Computed values

Task: estimate the r2SCAN result for dehydrated natrolite (Na2Al2Si3O10) (space group C2, No. 5) (remark: signs depend on the cell's orientation).
Answer: Pockels tensor component r12 (electronic part) -0.08 pm/V, Pockels tensor component r52 (electronic part) 0.06 pm/V, Pockels tensor component r61 (electronic part) -0.07 pm/V, Pockels tensor component r41 (electronic part) 0.06 pm/V, Pockels tensor component r43 (electronic part) 0.03 pm/V and Pockels tensor component r63 (electronic part) 0.06 pm/V

Q: What does r²SCAN with spin–orbit coupling give for holes in ZrSnO4 (space group I41/a)?
A: The Seebeck coefficient at 600 K and a carrier concentration of 1e+18 cm⁻³ is 866 μV K⁻¹, the Seebeck coefficient at 600 K and a carrier concentration of 1e+19 cm⁻³ is 667 μV K⁻¹, the Seebeck coefficient at 600 K and a carrier concentration of 1e+20 cm⁻³ is 470 μV K⁻¹ and the Seebeck coefficient at 600 K and a carrier concentration of 1e+21 cm⁻³ is 278 μV K⁻¹.

Task: estimate the r²SCAN+U result for SrCr2F6 (space group C2/m) (at 300 K).
Answer: median free path of the heat carriers 4.3 nm, median heat-carrier speed 2.3 km/s and median lifetime of heat-carrying phonons 1.9 ps

Task: estimate the r2SCAN result for Nb2FePdSn2 (space group I-42d, No. 122).
Answer: maximum longitudinal piezoelectric coefficient e_33* 1.91 C/m², longitudinal d_max 15.0 pC/N, max. shear d coefficient 34.5 pC/N, hydrostatic charge coefficient d_h (absolute value) 0.0 pC/N, longitudinal g_max 37.4 mV m/N and largest electromechanical coupling k_t² 4.0 %